Computed values

Compound; Space group; Case; Method; Remark; Result
clean Cu(111) surface; -; "tricarbonyl(trimethylenemethane)ruthenium adsorbed on a full inhibitor layer of 1-hexyne (bound by BuCCH → C6H9* + ½ H2; 6.1 per nm²), less one molecule per cell,, in-plane cell area 1.48 nm²"; r²SCAN+rVV10; -; "shortest distance from the molecule's O to an inhibitor's H 2.42 angstrom; height of the precursor's Ru relative to the undisturbed layer's topmost non-H atom 1.9 angstrom; net molecular charge in the adsorbed state (Bader partitioning) -0.01 e"
tetragonal (P42/nmc) HfO2 with Gd on 6.25% of the cation sites, Si on 3.12% of the cation sites and compensating vacancies on 1.56% of the O sites; -; stress-free, one quasi-random Hf29Gd2SiO63 cell; r²SCAN+rVV10; the tetragonal cell is distorted, and is tetragonal only on average; "effective coordination number of O 3.2; mean bond distance of O to its bonded neighbours 2.106 angstrom"
gas-phase reaction TiF4(OMe2) → TiF4 + Me2O; -; -; a collision-limit estimate on r²SCAN-D4//PBE0-D3(BJ); not checked against measurements; "log10 of an upper bound on the high-pressure rate constant in s⁻¹ at 200 °C 10.7; log10 of an upper bound on the high-pressure rate constant in s⁻¹ at 300 °C 11.9; log10 of an upper bound on the high-pressure rate constant in s⁻¹ at 400 °C 12.7"
sapphire (alumina); -; He interstitial migration, path: the lowest for long-range travel, charge 0; GGA-PBEsol; not checked against measurements; "migration energy 2.20 eV; migration volume ΔVm = ∂Em/∂P 2.6 Å3; strain derivative of the migration barrier for biaxial strain in the (001) plane (tensile positive) -149 meV/%; lowest (signed) strain coefficient of the migration energy among orientations, under uniaxial tension along [100] -86 meV/%; maximum strain derivative of the migration barrier over orientations, uniaxial stress along [100] (tensile strain positive) -35 meV/%"
HfO₂ with the monoclinic P21/c structure, La acceptors on 12.5% of the cation sublattice, O-site vacancies (3.12%) providing charge compensation; -; zero external stress, random alloy modelled by one Hf₂₈La₄O₆₂ SQS; HSE; not checked against measurements; computed electronic band gap (counting any defect levels) 5.3 eV
gas-phase dissociation tBuBr⁻ (in loosely held pieces) → CH3CBrCH3 + CH3⁻; -; parent molecule: tert-butyl bromide; ωB97M-V//ωB97X-D3(BJ); not checked against measurements; E_diss at 0 K 4.30 eV
formation of SnCl₃ and SiH₃Cl from SnCl₄ and SiH₃ via gas-phase abstraction; -; -; PBE0-D3(BJ)//ωB97X-D3(BJ); -; ΔH_rxn at 298 K -107.6 kJ/mol
Hf-substituted brookite TiO₂ (5 Hf replacing Ti per 8 formula units); -; one SQS supercell, lattice and ions fully relaxed; HSE06 on r²SCAN+rVV10 geometries; "the same calculation in r2SCAN+rVV10 missed its lab check; these methods wrongly put other TiO2 phases below rutile; the brookite cell's phonons weren't tested"; total energy referenced to the rutile polymorph -28.0 meV per formula unit
melt-quenched amorphous InGaZnO₄ (quench rate 270 K/ps); -; "Ga atom (with a share of the trapped electrons; neighbours O at 1.83, 1.84 and 1.91 Å; nearest metal Ga at 2.45 Å; 1.44 Å from the defect) at an O vacancy (charge 0; the missing O was bonded to 1 In and 2 Ga; nearest metals Ga at 1.4 Å, Ga at 1.5 Å, In at 2.3 Å, In at 3.3 Å and In at 3.7 Å)"; LAK ΔSCF on r²SCAN geometries; "not checked against measurements; a learned potential made the glass; includes a lasting rearrangement of the glass"; gallium 2p core-level binding energy minus its mean value in the film without defects -0.40 eV
gas-phase reaction [Zn(vinyl)Cl]2 → 2 Zn(vinyl)Cl; -; -; a collision-limit estimate on ωB97M-V//PBE0-D3(BJ); not checked against measurements; "log10 of an upper bound on the high-pressure rate constant in s⁻¹ at 200 °C 10.0; log10 of an upper bound on the high-pressure rate constant in s⁻¹ at 300 °C 11.5; log10 of an upper bound on the high-pressure rate constant in s⁻¹ at 400 °C 12.5"
AlN (aluminum nitride); -; O at an interstitial site, minimum-energy configuration at every charge state; DD-r²SCAN; not checked against measurements; "lowest principal elastic dipole moment at charge -2 and EF = Ev (positive sign: defect expands the lattice) 3.8 eV; intermediate principal value of the elastic dipole tensor (positive = expansive) for charge state -2, Fermi level at the VBM 21.5 eV; largest eigenvalue of the defect force-dipole tensor at charge -2, with the Fermi level at the valence band edge (positive when the defect expands the lattice) 21.5 eV"
hydrogen transfer from adsorbed BH₂N(C(CH₃)(NCH₃))(CH₃) to the Ru(101̄5) surface leaving adsorbed BHN(C(CH₃)(NCH₃))(CH₃); -; -; harmonic transition-state theory on RPBE//rev-vdW-DF2; a bond is so stretched that an adsorbate may be little more than its pieces; lg(k_rev/s⁻¹) at 300 °C, site-normalised, unit coverages 3.6
first intermediate in the aqueous cleavage of the B-N bond of B(OH)2-NHB(NH2)2 (a cluster model of boron nitride) by HF2⁻; -; "3 further explicit waters, etchant at 1 mol/L, associative path; at this point: adduct"; B3LYP-D4/C-PCM; -; "B(central)–N(leaving) bond length 1.528 angstrom; B–F bond distance (new bond) 1.504 angstrom; bond angle between the newly attached and departing groups 107 °"
fcc Rh Σ7 (321)[1̄11] symmetrical tilt boundary containing S; -; solute coverage of one atom per 0.81 nm²; r²SCAN; this method missed its lab check; E_seg at the most favorable segregation site, relative to a substitutional site in bulk Rh (negative if bound) -1.55 eV
gaseous SbH2(SH); -; name: dihydrido(sulfanyl)antimony; binary-encounter-Bethe (BEB) theory on Hartree-Fock orbitals with an ωB97M-V threshold; not checked against measurements; "⟨σ_ion v⟩ for Maxwellian electrons at kT_e = 2 eV 4.4e-16 m³/s; ⟨σ_ion v⟩ for Maxwellian electrons at kT_e = 3 eV 3.2e-15 m³/s; ⟨σ_ion v⟩ for Maxwellian electrons at kT_e = 5 eV 1.9e-14 m³/s; ⟨σ_ion v⟩ for Maxwellian electrons at kT_e = 10 eV 8.3e-14 m³/s"
the aqueous equilibrium C2H6O2 ⇌ C2H5O2⁻ + H⁺; -; ligand, in any protonation state: ethylene glycol; DLPNO-CCSD(T)/CBS//B3LYP-D4 plus ωB97M-V/SMD solvation with no outer waters and a literature proton hydration energy; "the same calculation in ωB97M-V/SMD missed its lab check; the method's mean absolute error on like measurements is 3.2 log units"; acid ionization constant (pK_a) at 25 °C 24.8
bare Si(100) in the p(2×2) buckled-dimer reconstruction; -; "Si atom (in SiH3; bonded to 3 H, and to Si of the surface) of reacted SiH3(NMe2) (split into SiH3 (on Si) and C2H6N (on Si)), surface coverage 0.85 nm⁻²"; HSE06 ΔSCF on r²SCAN+rVV10 geometries; "its lab check passed, but had no case like this; other products may be lower"; "Si 2p3/2 core-level binding energy (CLBE, from the surface's pre-adsorption vacuum level, aligned to one measured peak) 104.98 eV; ΔEB(Si 2p3/2) relative to the substrate line 0.68 eV"
CH₃CCH* dissociation to CH₃CC* + H* on Si-terminated IrSi(011) (cell axes ordered b < a < c); -; -; harmonic transition-state theory on r²SCAN+rVV10//rev-vdW-DF2; the same calculation in rev-vdW-DF2 missed its lab check on barriers; "log10 of the rate constant of the forward reaction in s⁻¹ at 200 °C 1.8; log10 of the rate constant of the forward reaction in s⁻¹ at 300 °C 3.8; log10 of the rate constant of the forward reaction in s⁻¹ at 400 °C 5.2; lg(k_rev/s⁻¹) at 300 °C, site-normalised, unit coverages 6.0; log10 of the reactive sticking coefficient at 300 °C 0.0"
isolated neutral Ne–Ru diatomic system; -; lowest state found, E_int/Vnn, with Vnn the nuclear repulsion energy; scalar-relativistic r²SCAN; not checked against measurements; screening function at r = 3 Å 1.22e-05
isolated neutral S–Re diatomic system; -; lowest-energy electronic solution found, classical scattering integral over the repulsive part of the pair potential, energy as ECM; scalar-relativistic ωB97M-V; not checked against measurements; "transport cross section at 100 eV 4.02 Å²; transport cross section at 300 eV 2.52 Å²; transport cross section at 1000 eV 1.35 Å²; transport cross section at 3000 eV 0.690 Å²"
gas-phase reaction Pd(MeCp)(allyl) → Pd(allyl) + MeCp; -; -; r²SCAN-D4//PBE0-D3(BJ); not checked against measurements; BDE_298 308.9 kJ/mol
gaseous CuCl(NH3); -; name: amminechlorocopper; ωB97M-V//ωB97X-D3(BJ); "not checked against measurements; the double hybrid and the other functionals disagree"; "IE_v 8.95 eV; adiabatic ionisation energy 8.90 eV"
gas-phase formation of IrH(acac)Cl(CO)₂ from Ir(acac)(CO)₂ and HCl via oxidative addition; -; acac: acetylacetonate; PW6B95-D3(BJ)//ωB97X-D3(BJ); the same calculation in ωB97M-V missed its lab check on transition metals' reaction enthalpies; ΔH_rxn at 298 K -30.5 kJ/mol
4H-SiC(0001̄) surface covered with H atoms; -; neutral P atom on C's site, A_cell = 0.98 nm²; RPBE//r²SCAN+rVV10; "r2SCAN+rVV10 missed its lab check; a state is metallic, and so sensitive to the k-mesh"; "segregation energy from the fifth atomic layer to the top atomic layer (negative if favourable) -0.61 eV; segregation energy from the fifth atomic layer to the third atomic layer (negative if favourable) -0.18 eV; segregation energy from the fifth atomic layer to the top atomic layer, with that site's H gone to the gas as ½ H2 (negative if favourable) -2.53 eV"
isolated neutral Mo–Re diatomic system; -; lowest-lying state found, taken as positive with the positive pole at Re; scalar-relativistic r²SCAN; -; "μ(R = 0.8 Å) -2.22 D; μ(R = 0.9 Å) -1.37 D; μ(R = 1 Å) -1.57 D; μ(R = 1.1 Å) -1.70 D; μ(R = 1.2 Å) -1.09 D; μ(R = 1.3 Å) -1.02 D"
zinc-blende Si₀.₅Ge₀.₅; F4̄3m, no. 216; Si monovacancy, ordered alloy, total magnetic moment 2 μB for q = -2 and 1 μB for q = -3; r²SCAN; "the spin is unsure; one charge would lose its carrier to a band; this method missed its lab check"; "(2-/3-) defect level above the top of the valence band 0.89 eV; (2-/3-) defect level below the bottom of the conduction band -0.12 eV"
SiH₂I* dissociation to SiHI* + H* over Si-terminated TiSi(210) (lattice constants b < c < a); -; -; RPBE//rev-vdW-DF2; not checked against measurements; reaction energy for separately adsorbed reactants and products 0.17 eV
gas-phase dissociation SeMe(NHMe)⁺ → Se(NHMe)⁺ + CH3; -; -; ωB97M-V//ωB97X-D3(BJ); not checked against measurements; E_diss at 0 K 2.84 eV
hydrogen interstitial near the heterointerface of an amorphous Al₂O₃ film on amorphous In₃GaZn₂O₈; -; 0.2 Å inside a-Al₂O₃ from interface 2, coordinated by 1 O (q = +1) or 1 Ga (q = -1); HISS; "one site in one model; the H stays a proton, with its electrons on the stack's own atoms; the same calculation in HSE06 missed its lab check"; U_eff = E(q+1) + E(q−1) − 2E(q) at q = 0 -2.69 eV
an O vacancy near the interface of amorphous Al2O3 on amorphous InGa3Zn2O8; -; 6.5 Å into the amorphous InGa3Zn2O8 from interface 2, at a site bonded to 1 Ga + 2 In + 1 Zn; TASK; "one site in one model; a nearby site is lower; a lower state of another sort isn't counted; not converged with the cell's size; a lower structure may be missing; the same calculation in HSE06 missed its lab check"; U_eff = E(q+1) + E(q−1) − 2E(q) at q = +1 -1.52 eV
O-site vacancy in 1:5 In:Ga amorphous oxide (cation atomic ratio); -; EF = E_CBM, μ = ½E(O₂); HSE; "a learned potential made the glass; not checked against measurements"; "formation energy spread (1σ) over sites at charge +2 0.79 eV; formation energy spread (1σ) over sites at charge 0 0.34 eV"
HCl adsorbed on bare monoclinic HfO2(-111); -; coverage 0.76 per nm², reacted: split into Cl (on Hf) and H (on O), 1 Cl-H bond opened; RPBE-D3//r²SCAN+rVV10; not checked against measurements; energy change on reactive adsorption of the gas-phase molecule (negative if exothermic) -1.76 eV